C15 HfCr$_2$ | PET-OMat-S (machine-learned potential) | volume: 14.8 Å³/atom